Calculated properties

At the RPBE//rev-vdW-DF2 level, the reaction CH3OH* → CH2OH* + H* on Ru/Si-terminated CsCl-type RuSi(110) shows an E_TS − E_IS, with the adsorbed reactant as initial state of 1.19 eV and a transition-state energy referenced to the vapor-phase reactant of 1.17 eV. At the B2GP-PLYP-D3(BJ)//ωB97X-D3(BJ) level, the gas-phase ion-pair formation e⁻ + GeMeF2 → GeMeF⁺ + F⁻ + e⁻ (remark: not checked against measurements) shows an E_th (thermochemical, 0 K) of 9.51 eV. According to scalar-relativistic MP2, an isolated Cl⁰–Xe⁰ atom pair (lowest electronic state found, relative to the separated-atom limit) (remark: not checked against measurements) has an interatomic potential at 2.6 Å of 0.260 eV and an interatomic potential at 2.8 Å of 0.078 eV. At the non-spin-polarized r²SCAN+rVV10//rev-vdW-DF2 level, the reaction CCN* → CN* + C* on Mo3Si(110) (remark: the same calculation in rev-vdW-DF2 missed its lab check; these minima needn't be the lowest) shows a forward barrier height from the neighboring reactant-side minimum to the saddle point of 1.218 eV and an E_a,rev from the local minimum directly following the TS of 0.790 eV. According to PBEsol ΔSCF on r²SCAN+rVV10 geometries, a surface Si atom (bonded to 2 Si, and to 2 F of the adsorbate; 1.1 Å above the adsorbate-free surface's top heavy atom) beside reacted SF4 (split into F2S (on Si) and 2 × F (on Si)) on dimerized Si(100) (2×1) with a monolayer of H, one on each dimer atom (0.85 nm⁻² coverage) (remark: its lab check passed, but had no case like this; other products may be lower) has a Si 2p3/2 binding energy (referenced to the vacuum level of the adsorbate-free surface, calibrated to one measured line) of 106.06 eV and a Si 2p3/2 binding energy shift relative to the substrate peak of 2.07 eV. According to r²SCAN on r²SCAN+rVV10 geometries, an N atom (in H8NSi3; bonded to 3 Si) of the adsorbed product of the step O-H* + SiH3(NSi2H6) → O-SiH2(NSi2H6)* + H2 on a-SiO2 with OH coverage of 4.1 nm⁻² (0.69 nm⁻² coverage) (remark: one small patch, and a learned potential made the glass; the surface is metastable, as it has a lower form; the product may have lower forms) has a ground-state Bader charge of N of -2.31 e, a Q_Bader of N (final state, incl. core-hole charge) of -1.72 e and a screening electrons gained by the adsorbate with the core hole (Bader count, which overstates charge transfer) of 0.10. According to HSE06 ΔSCF on r²SCAN geometries, an O atom (neighbours Zn at 1.93 Å (which has 2 O), Zn at 2.05 Å (4 O), In at 2.14 Å (5 O), In at 2.15 Å (5 O); 3.14 Å from the defect) at an O vacancy (charge 0; the missing O was bonded to 1 In and 3 Zn; nearest metals Zn at 1.5 Å, Zn at 1.7 Å, Zn at 1.8 Å, In at 2.3 Å and Zn at 3.3 Å) in amorphous multicomponent oxide with In, Ga and Zn cations in a mole ratio of 1:1:4 (remark: not checked against measurements; a learned potential made the glass) has an E_B(O 1s) − ⟨E_B(O 1s, defect-free film)⟩ of 0.08 eV. According to HSE06 on r²SCAN geometries, a Ga atom (bonded to 4 O; 2.66 Å from the defect) at interstitial H (charge -1; as a hydroxyl; nearest metals Ga at 2.3 Å, Zn at 2.4 Å, Ga at 2.5 Å, Ga at 2.6 Å and Ga at 2.7 Å) in a-GaZnO (Ga:Zn = 5:1) (remark: such values missed their lab check; a learned potential made the glass; metals trap two of the electrons, and in HSE06 such forms are almost never as stable as charge +1; includes a lasting rearrangement of the glass; the sign means little, as η is near 1) has a ⁷¹Ga QCC (C_Q) of 9.5 MHz. At the r²SCAN+SOC + Boltzmann transport level, D019 Rh3Mo [P6_3/mmc, no. 194] (remark: the same calculation in r2SCAN missed its lab check) shows a ρ_a(373 K), phonon-limited of 26.4 μΩ·cm, a ρ_c(373 K), phonon-limited of 25.7 μΩ·cm and a ρ_ph,avg at 373 K (average over directions) of 26.2 μΩ·cm. According to HSE06, carbon at an interstitial site (C_i) in beta-silicon nitride (spin state with total moment 2 μB for defect charge 0 and 1 μB for defect charge -1) (remark: such barriers missed their lab check, and real ones can be far lower) has a Marcus-theory energy barrier to hole capture, initial charge -1 of 0.17 eV. At the harmonic transition-state theory on RPBE//rev-vdW-DF2 level, CHCH2CCCHCHC* + O* -> CHCHCCCHCHC* + OH* on Ir (211) shows a log10 of the forward rate constant in site⁻¹ s⁻¹ at 200 °C and unit coverages of 1.9, a log10 of the forward rate constant in site⁻¹ s⁻¹ at 300 °C and unit coverages of 3.8, a log10 of the forward rate constant in site⁻¹ s⁻¹ at 400 °C and unit coverages of 5.1 and a log10 of the backward rate constant in site⁻¹ s⁻¹ at 300 °C and unit coverages of 2.8. According to DD-PBE0, interstitial hydrogen in low-density amorphous InGaZnO4 (4.75 g/cm³) (168-atom model no. 8, E_F = E_CBM, chemical potential from ½H2) (remark: a learned potential made the glass; not checked against measurements) has a formation energy of the most favorable site in the +1 charge state of -0.71 eV and an E_form at the most stable site (q = -1, hydride only for q = -1) of -0.35 eV. According to ωB97M-V/C-PCM//B3LYP-D4, the SiF3-NH2 + H3PO4 reaction in water (Si–N bond breaking, silicon nitride cluster model) (associative pathway, 3 additional explicit waters, etchant concentration 1 mol/L) (remark: this method missed its lab check; the change with temperature is unreliable; another path, with a much lower barrier, may be taken instead; ωB97M-V's Si-N barriers are far below those from measured etch rates) has a log10 of the Eyring rate constant per bond (s⁻¹) at 80 °C and 1 M etchant of 2.9 and a log10 of the Eyring rate constant per bond (s⁻¹) at 160 °C and 1 M etchant of 4.8. At the PBEsol ΔSCF on r²SCAN+rVV10 geometries level, an F atom (in C4F6; bonded to C; F-C 1.34 Å; one of 3 alike) of reacted hexafluorobutadiene (inserted into a surface Ge-Si bond) on H-terminated Si0.5Ge0.5(100)-(2×1) (one H per dimer atom) (0.82 nm⁻² coverage) (remark: not checked against measurements; one random arrangement of the alloy; other products may be lower) shows a F 1s XPS peak shift on the binding-energy scale (zero at F bonded to C in gas-phase C4F6, with its heavy neighbor 1.35 Å away) of -1.70 eV. At the r²SCAN molecular dynamics level, a recoiling N atom in Si2N2O (sinoite structure, axes c < b < a, bonded to 3 Si, 200-atom cell at 0 K, kicked along [0.34 0.45 -1], 51° from pointing at a bonded neighbour, on a line that passes 1.3 Å from the Si atom 1.1 Å ahead) (remark: not checked against measurements) shows a total formation energy of the relaxed defects left by a recoil of 17.2 eV of 9.88 eV. According to HSE06-D3(BJ)//r²SCAN+rVV10, the reaction Hf* + PMe3(g) → Hf(PMe3)* at the added Hf atom (originally bonded to 6 F) on HfF4(100) with one added HfF4 unit (in-plane supercell area: 1.52 nm2) (remark: not checked against measurements) has an energy of reaction for ligand uptake of -1.60 eV. According to r²SCAN+rVV10, 7L-WS2 in the AbA/BcB/CaC/AbA/BcB/CaC/AbA stacking configuration (site order: bottom to top, uppercase = anion) (remark: not checked against measurements) has a valence-band maximum (VBM) at Γ vs. vacuum above the slab of -5.407 eV, a layer-projected weight of the valence band maximum (VBM) on layer 1 from the bottom of 0.00 %, a layer-projected weight of the valence band maximum (VBM) on layer 2 from the bottom of 0.00 %, a layer-projected weight of the valence band maximum (VBM) on layer 3 from the bottom of 2 %, a layer-projected weight of the valence band maximum (VBM) on layer 4 from the bottom of 12 % and a layer-projected weight of the valence band maximum (VBM) on layer 5 from the bottom of 31 %. At the HISS level, host O atom near the interface of a-HfO2 on a-InGaZnO4 (5.7 Å into the amorphous HfO2 from interface 1, total charge +1, reaction: O-H → H on another O, sought towards the channel's middle) (remark: one path at one site in one model; an end point may not be fully relaxed; the path dips below its end; not checked against measurements) shows a reverse energy barrier of 0.34 eV and a total-energy change from initial to final state of 0.34 eV. According to B3LYP-D4/C-PCM with 12 explicit outer waters, [Zn(C2O4)(H2O)4] in water (octahedral, singlet, ligand bound by 2 carboxyl O; ligand, in any protonation state: oxalate) has a mean Zn–O_carboxyl distance of 2.110 Å, a mean Zn–O(water) bond distance of 2.141 Å, a number of hydrogen bonds donated to outer-sphere water molecules of 7 and a number of HOH···solute hydrogen bonds from the outer waters of 6. According to RPBE, tungsten [Im-3m, no. 229] (sheared along [1-11] on (110), cell otherwise free to relax) (remark: the same calculation in r2SCAN missed its lab check) has an ideal shear strength (first maximum of the true stress) of 16.9 GPa. At the r²SCAN ΔSCF level, the O atom (of those within 4 Å) whose 1s level changes most at interstitial H (charge -1) in a-InGaO (In:Ga = 1:5) (remark: not checked against measurements; a learned potential made the glass; without the cell's charged background, about 0.2 eV higher per unit of positive charge; some sites include a lasting rearrangement of the glass; most sites probably have a lower form) shows a mean O 1s core-level binding-energy shift over 8 sites (relative to the O mean in the defect-free film) of -0.49 eV, a ΔBE(O 1s) relative to the O mean in the defect-free film (min of 8 sites) of -1.20 eV, a ΔBE(O 1s) relative to the O mean in the defect-free film (max of 8 sites) of -0.11 eV, an O 1s core-level shift (CLS) averaged over the 4 sites with 3 Ga as bonded neighbours and referenced to the mean O binding energy in the defect-free film of -0.40 eV and a ΔBE(O 1s) vs. the defect-free film's O mean, avg. of the 3 sites bonded to 1 In + 2 Ga of -0.65 eV. According to rev-vdW-DF2, the Cl_Ni defect 2.1 Å beneath the Al/Ni-terminated (110) surface of NiAl (remark: this method missed its lab check on pure metals) has a formation energy of substitutional Cl on the Ni site, with μ_Cl from gas-phase HCl − ½ H2 and μ_Ni from ferromagnetic bulk Ni of 3.36 eV and an E_segr from a like site at 4.2 Å depth to this site (negative if exothermic) of -0.63 eV. According to r²SCAN-D4/SMD//B3LYP-D4, the aqueous cleavage of the P-O bond of PO(OH)2-OSi(OH)3 (a cluster model of phosphosilicate glass) by water (helped by H3PO4) (3 additional explicit waters, etchant concentration 1 mol/L, associative mechanism, alternative to the lowest-energy path located) (remark: this method missed its lab check) has a maximum Gibbs energy rise from the reactants or any minimum to a later transition state at 25 °C of 116.1 kJ/mol. According to r²SCAN+SOC, Os2BaP2 [I4/mmm, no. 139] (r2SCAN lattice parameters and atomic positions) has a ρ₀λ product along a (constant mean free path approximation) of 17.7 ×10⁻¹⁶ Ω m², a ρ₀λ product along c (constant mean free path approximation) of 56.8 ×10⁻¹⁶ Ω m² and a resistivity times electron mean free path (same λ for all states, from the directional mean of the conductivity) of 22.9 ×10⁻¹⁶ Ω m².